First-principles data

RaSrPd₂O₆ [P3m1] | r²SCAN | atomic volume 15.1 Å³ per atom